| Compound | Symmetry | Case | Functional | Result |
|---|---|---|---|---|
| indium gallium zinc oxide (InGaZnO₄) | #160 | -4.5% uniaxial deformation along [0001] | MACE-MPA-0 (machine-learned potential) | energy difference ΔE with respect to the unstrained lattice 12.44 meV atom⁻¹; uniaxial stress σ (positive in tension) -6.954 GPa |
| Si₇C | #215 | -4.5% biaxial strain in (001), no Poisson relaxation | CHGNet 0.3.0 (machine-learned potential) | energy difference ΔE with respect to the unstrained lattice 52.84 meV atom⁻¹; average in-plane normal stress (+ tensile, − compressive) -10.99 GPa |
| Sc2GaAlO6 | R3 | -3% biaxial strain in the (0001) plane | PBEsol | energy difference ΔE with respect to the unstrained lattice 26.43 meV atom⁻¹; average in-plane normal stress (+ tensile, − compressive) -13.68 GPa |
| hexagonal zinc telluride | #186 | +1.5% isotropic strain within the (0001) plane | bond-order (force field) | energy difference ΔE with respect to the unstrained lattice 3.689 meV atom⁻¹; average in-plane normal stress (+ tensile, − compressive) 1.376 GPa |
| Ag4PdNiSn2 | Pm | +1% biaxial strain in the (001) plane | MACE-MPA-0 (machine-learned potential) | energy difference ΔE with respect to the unstrained lattice 1.134 meV atom⁻¹; average in-plane normal stress (+ tensile, − compressive) 1.035 GPa |
| Ag₂PbSnSe₄ | #82 | under +3.38% shear between [110] and [001] | PET-OMat-S (machine-learned potential) | energy difference ΔE with respect to the unstrained lattice -0.507 meV atom⁻¹; stress in shear -0.039 GPa |
| fluorite-type nickel disilicide | - | +1% isotropic strain within the (111) plane | GFN1-xTB (tight binding) | energy difference ΔE with respect to the unstrained lattice 1.119 meV atom⁻¹; average in-plane normal stress (+ tensile, − compressive) 1.071 GPa |
| Ir₂Co₅Ni | #12 | +1.6% uniaxial deformation along [100] | MACE-MPA-0 (machine-learned potential) | energy difference ΔE with respect to the unstrained lattice 3.129 meV atom⁻¹; uniaxial stress σ (positive in tension) 5.130 GPa |